DFT results

Formula; Case; Functional; Remark; Standard electrode potential vs SHE [V]
the aqueous half-reaction [Pt(OH)3(H2O)3]⁺ + 2 H⁺ + 2 e⁻ ⇌ [Pt(OH)(H2O)3]⁺ + 2 H2O; -; DLPNO-CCSD(T)/CBS//B3LYP-D4 plus ωB97M-V/SMD solvation with no outer waters; "the same calculation in ωB97M-V/SMD missed its lab check; the method's mean absolute error on like measurements is 0.29 V"; 1.05
the aqueous half-reaction [RuO2F(OH)(H2O)] + H2O + 2 H⁺ + 2 e⁻ ⇌ [RuF(OH)3(H2O)2]; -; LC-ωPBE-D3(BJ)/SMD//B3LYP-D4 with no outer waters; "the same calculation in ωB97M-V/SMD missed its lab check; the method's mean absolute error on like measurements is 0.44 V"; 1.34
aqueous half-reaction [MoOCl(OH)2(H2O)2] + H⁺ + e⁻ ⇌ [MoCl(OH)3(H2O)2]; -; ωB97M-V/SMD//B3LYP-D4 with 12 explicit outer waters; the method's mean absolute error on like measurements is 0.19 V; -0.05
aqueous half-reaction [Fe(H2O)6]³⁺ + e⁻ ⇌ [Fe(H2O)6]²⁺; -; ωB97M-V/SMD//B3LYP-D4 with 12 explicit outer waters; the method's mean absolute error on like measurements is 0.19 V; 1.03
half-reaction [VOCl2(H2O)3]⁺(aq) + H⁺(aq) + e⁻ → [VCl2(OH)(H2O)3]⁺(aq); -; ωB97M-V/SMD//B3LYP-D4 with 12 explicit outer waters; the method's mean absolute error on like measurements is 0.19 V; 1.27
the aqueous half-reaction [Fe(C2H6O7P2)(H2O)5]⁺ + e⁻ ⇌ [Fe(C2H6O7P2)(H2O)4] + H2O; ligand, in any protonation state: 1-hydroxyethane-1,1-diphosphonate; PBE0-D3(BJ)/SMD//B3LYP-D4 with 12 explicit outer waters; the method's mean absolute error on like measurements is 0.19 V; 0.83
aqueous half-reaction [CoF(H2O)5]²⁺ + e⁻ ⇌ [CoF(H2O)5]⁺; -; PBE0-D3(BJ)/SMD//B3LYP-D4 with no outer waters and a literature proton hydration energy; "the same calculation in ωB97M-V/SMD missed its lab check; the method's mean absolute error on like measurements is 0.38 V"; 2.39
aqueous half-reaction [RuO4]⁻ + H2O + e⁻ ⇌ [RuO3(OH)2]²⁻; -; ωB97M-V/C-PCM//B3LYP-D4 with no outer waters and a literature proton hydration energy; the same calculation in ωB97M-V/SMD missed its lab check; 0.31
aqueous half-reaction [VO3Cl]²⁻ + H2O + H⁺ + e⁻ ⇌ [VOCl(OH)3]²⁻; -; ωB97M-V/C-PCM//B3LYP-D4 with no outer waters; the same calculation in ωB97M-V/SMD missed its lab check; 0.75
aqueous half-reaction [Co(NO3)(H2O)5]²⁺ + e⁻ ⇌ [Co(NO3)(H2O)5]⁺; ligand, in any protonation state: nitrate; ωB97M-V/C-PCM//B3LYP-D4 with no outer waters and a literature proton hydration energy; the same calculation in ωB97M-V/SMD missed its lab check; 3.13
aqueous half-reaction [MoOF2(OH)(H2O)2] + H⁺ + e⁻ ⇌ [MoF2(OH)2(H2O)2]; -; PBE0-D3(BJ)/SMD//B3LYP-D4 with no outer waters; "the same calculation in ωB97M-V/SMD missed its lab check; the method's mean absolute error on like measurements is 0.38 V; a structure keeps a stray imaginary mode"; -0.21
the aqueous half-reaction [RuOF3(OH)(H2O)] + 2 H⁺ + 2 e⁻ ⇌ [RuF3(OH)(H2O)2]; -; LC-ωPBE-D3(BJ)/SMD//B3LYP-D4 with no outer waters; "the same calculation in ωB97M-V/SMD missed its lab check; the method's mean absolute error on like measurements is 0.44 V"; 1.85
aqueous half-reaction [Sn(C2O4)(OH)2(H2O)2] + 2 H⁺ + 2 e⁻ ⇌ [Sn(C2O4)(H2O)2] + 2 H2O; ligand, in any protonation state: oxalate; ωB97M-V/SMD//B3LYP-D4 with no outer waters; "this method missed its lab check; the method's mean absolute error on like measurements is 0.49 V"; 0.42
aqueous half-reaction [Mn(HO2)2(H2O2)(OH)(H2O)2] + e⁻ ⇌ [Mn(HO2)3(H2O)3]⁻; ligand, in any protonation state: peroxide; ωB97M-V/SMD//B3LYP-D4 with no outer waters and a literature proton hydration energy; "this method missed its lab check; the method's mean absolute error on like measurements is 0.49 V"; 0.01
the aqueous half-reaction [Ir(OH)3(H2O)3]⁺ + H⁺ + e⁻ ⇌ [Ir(OH)2(H2O)4]⁺; -; r2SCAN-D4/SMD//B3LYP-D4 with no outer waters; "the same calculation in ωB97M-V/SMD missed its lab check; the method's mean absolute error on like measurements is 0.26 V"; 0.45
half-reaction [Co(OH)2(H2O)4]⁺(aq) + H⁺(aq) + e⁻ → [Co(OH)(H2O)5]⁺(aq); -; LC-ωPBE-D3(BJ)/SMD//B3LYP-D4 with no outer waters; "the same calculation in ωB97M-V/SMD missed its lab check; the method's mean absolute error on like measurements is 0.44 V"; 1.91
aqueous half-reaction [Mn(HO2)(H2O)5]²⁺ + e⁻ ⇌ [Mn(HO2)(H2O)5]⁺; ligand, in any protonation state: peroxide; r2SCAN-D4/SMD//B3LYP-D4 with no outer waters and a literature proton hydration energy; "the same calculation in ωB97M-V/SMD missed its lab check; the method's mean absolute error on like measurements is 0.26 V; spin-contaminated"; 0.39
[Fe(C2O4)(H2O)4]⁺(aq)/[Fe(C2O4)(H2O)4](aq) half-cell; ligand, in any protonation state: oxalate; r2SCAN-D4/SMD//B3LYP-D4 with 12 explicit outer waters; the method's mean absolute error on like measurements is 0.30 V; 0.07
aqueous half-reaction [RuO2(H2O)4]²⁺ + 2 H⁺ + 2 e⁻ ⇌ [RuO(H2O)5]²⁺; -; r2SCAN-D4/SMD//B3LYP-D4 with no outer waters; "the same calculation in ωB97M-V/SMD missed its lab check; the method's mean absolute error on like measurements is 0.26 V"; 1.10
the aqueous half-reaction [Cu(OH)(H2O)5]⁺ + H⁺ + e⁻ ⇌ [Cu(H2O)4]⁺ + 2 H2O; -; r2SCAN-D4/SMD//B3LYP-D4 with no outer waters; "the same calculation in ωB97M-V/SMD missed its lab check; the method's mean absolute error on like measurements is 0.26 V"; 0.50
aqueous half-reaction [MoF3(OH)(H2O)2] + e⁻ ⇌ [MoF3(OH)(H2O)2]⁻; -; r2SCAN-D4/SMD//B3LYP-D4 with no outer waters and a literature proton hydration energy; "the same calculation in ωB97M-V/SMD missed its lab check; the method's mean absolute error on like measurements is 0.26 V"; -0.95
aqueous half-reaction [CrF2(H2O)4]⁺ + e⁻ ⇌ [CrF2(H2O)3] + H2O; -; PBE0-D3(BJ)/SMD//B3LYP-D4 with 12 explicit outer waters; the method's mean absolute error on like measurements is 0.19 V; -0.47
[Co(OH)2(H2O)4]⁺(aq)/[Co(OH)2(H2O)4](aq) half-cell; -; r2SCAN-D4/SMD//B3LYP-D4 with 12 explicit outer waters; the method's mean absolute error on like measurements is 0.30 V; 0.55
aqueous half-reaction [MoF5(H2O)] + e⁻ ⇌ [MoF5(H2O)]⁻; -; r2SCAN-D4/SMD//B3LYP-D4 with 12 explicit outer waters; the method's mean absolute error on like measurements is 0.30 V; 0.53